Simulation summary

* LaIn3Bi2 [C2/c], (001) surface, 9.2 Å film: PBEsol computed band gap 0.00 eV
* tetragonal Nb1 Ru4 Y3(1 1 0) [P4/mmm], 9.3 Å slab: r²SCAN computed band gap 0.00 eV
* trigonal Al1 Mo2(10-11) [P-3m1], 6.6 Å slab: HSE06 computed band gap 0.00 eV
* orthorhombic Cd3 Se2 Te1(0 1 0) [Imm2], 13.2 Å slab: HISS computed band gap 2.08 eV
* orthorhombic Ag2 Al1 Se4 Sr1 [I222]: PBEsol computed band gap 0.00 eV
* monoclinic Al5 Ti2(1 0 0) [C2/m], 5.7 Å slab: PBEsol computed band gap 0.00 eV
* monoclinic Cu4 La3 Ru2(0 1 0) [C2/m], 8.4 Å slab: r²SCAN computed band gap 0.00 eV
* monoclinic Al4 Ge2 La3 [C2/m]: HISS+SOC computed band gap 0.00 eV
* rhombohedral Au1 In8 Pd6(10-11) [R-3], 12.5 Å slab: HSE06 computed band gap 0.00 eV
* rhombohedral Co1 Ir1 Ni1 Rh1(11-20) [R3m], 3.9 Å slab: PBEsol computed band gap 0.00 eV
* orthorhombic Al3 Ti2 Zn1(1 0 0) [Cmmm], 3.8 Å slab: vdW-DF3-opt1 computed band gap 0.00 eV
* tetragonal Ag1 Au1 Br6 Cs2 [I4/mmm]: HSE06@PBE computed band gap 1.26 eV
* triclinic Sb2 Se5 Sn1 [P1]: HSE06+D3 computed band gap 2.28 eV
* rhombohedral Co2 Cu1 Sc4(10-11) [R-3m], 11.2 Å slab: r²SCAN computed band gap 0.00 eV
* monoclinic Cs1 Sb1 Sn1(0 1 0) [C2/m], 8.9 Å slab: r2SCAN+SOC computed band gap 0.51 eV
* orthorhombic As2 Pd3(0 1 0) [Ibam], 20.5 Å slab: MGGAC computed band gap 0.00 eV